Computed values

## aqueous [Pt(C$_3$H$_4$N$_2$)(H$_2$O)$_3$]²⁺ ion, square planar, singlet, ligand bound by 1 ring N, protonated at ring N; ligand, in any protonation state: pyrazole
ωB97M-V/SMD//B3LYP-D4 with no outer waters results
Pt–N(ring) Wiberg bond index: 0.52
lowest Pt–H2O bond order (Wiberg): 0.31
highest WBI among the Pt–H2O bonds: 0.37